We ran DFT (r2SCAN) on ScZr5 (Cmmm, #65) and found that its number of interstitial electrons per formula unit is 0.06.
We ran r2SCAN+U on HgCoNpO6 (C2/c) and found that its formation energy from the elements is -1.59 eV per atom.
We ran DFT (r2SCAN) on ordered Ni3Ge0.5Si0.5 (P4/mmm, #123) and found that its ε″ (interband, 0.5 eV) is 21, its ε″ (interband, 0.75 eV) is 38, its ε″ (interband, 1 eV) is 66, its ε″ (interband, 1.25 eV) is 80, its ε″ (interband, 1.5 eV) is 56 and its ε″ (interband, 2 eV) is 29.
We ran r2SCAN+rVV10 on Tl3Sc2UTe6 (C2/m, #12) and found that its n-type DOS effective mass is 2.9 m0, its NC (300 K) is 1.3e+20 cm⁻³, its gap to the next-higher conduction band in the same spin channel is 0.02 eV, its mh is 6.9 m0, its hole density-of-states effective mass is 6.6 m0 and its effective density of states for holes at room temperature is 4.2e+20 cm⁻³.
When RuSe2Br6 (C2/m, #12) is calculated with r2SCAN+rVV10, the electron effective mass at 15° from [101] is 0.60 m0, the electron effective mass along b is 1.6 m0 and the conduction-band effective mass at 31° from the c axis is 7.0 m0.
When ZnMoN2 (P63/mmc, #194) is calculated with DFT (r2SCAN), the n-type DOS effective mass is 1.8 m0, the NC (300 K) is 6.1e+19 cm⁻³, the ΔE to next CB is 0.94 eV, the mh is 0.80 m0, the hole density-of-states effective mass is 0.80 m0 and the effective density of states for holes at room temperature is 1.8e+19 cm⁻³.
When V4NiRu5 (P4/mmm, #123) is calculated with DFT (r2SCAN), the calculated energy gap is 0.00 eV.
When LiUO2(BO3) (P21/c, #14) is calculated with r2SCAN + SOC, the spin-orbit-induced spin splitting in the valence band is 0.00 meV, the k-linear spin-splitting coefficient of the valence band is 0.00 eV Å, the conduction-band spin splitting Δc is 0.00 meV and the spin-splitting strength α in the conduction band is 0.00 eV Å.
When ScRh4 (I4/m, #87) is calculated with DFT (r2SCAN), the dNN(Rh–Rh) is 2.64 Å and the nearest-neighbour bond length d(Sc–Rh) is 2.72 Å.
We ran DFT (r2SCAN) on ordered Ta1.5Nb0.5S3 (P6322, #182) and found that its ratio of bulk modulus to shear modulus is 1.42, its longitudinal speed of sound is 5.32 km s⁻¹, its shear wave velocity is 3.21 km s⁻¹, its Debye velocity is 3.55 km s⁻¹, its Debye characteristic temperature is 400 K and its amorphous limit of the lattice thermal conductivity is 0.94 W/m-K.
When Ba2CaSb2 (P21/c, #14) is calculated with r2SCAN+rVV10, the average net Bader charge per Ba atom is 1.31 e, the average net Bader charge per Ca atom is 1.34 e and the average net Bader charge per Sb atom is -1.98 e.
When C4H5LiO6 (P21) is calculated with r2SCAN+rVV10, the hole effective mass mh* at 2° to the [101] axis is 3.1 m0, the hole effective mass mh* at 20° to the [10−1] axis is 26 m0 and the hole effective mass along b is 47 m0.